Simulation summary

According to r²SCAN, La3EuIr2Si6 (P6/mmm) has a bulk modulus of 98 GPa.

According to r²SCAN, Pt2Sb (I4/mmm) has a bulk modulus of 169 GPa.

At the r2SCAN+rVV10 level, TlAgCdSe2 (Pnma) shows a bulk modulus of 40 GPa.

At the r²SCAN level, LaOs2B2 (I4/mmm) shows a bulk modulus of 129 GPa.

At the r²SCAN level, Zr4BeC4 (P3m1) shows a bulk modulus of 218 GPa.

According to PBE, ZrTa2V6 (P-3m1) has a bulk modulus of 174 GPa.

According to r²SCAN, Cs2NiO2 (I4/mmm) has a bulk modulus of 26 GPa.

According to r²SCAN, ZrTiTaB6 (P6mm) has a bulk modulus of 271 GPa.

At the r²SCAN level, NiTiF6 (R-3) shows a bulk modulus of 24 GPa.

According to r²SCAN, PdPtCuZn (P4/mmm) has a bulk modulus of 187 GPa.

According to r2SCAN+U, MnAl3O6 (P1) has a bulk modulus of 234 GPa.

At the r²SCAN level, GdLuGa2Al4 (P4/mmm) shows a bulk modulus of 79 GPa.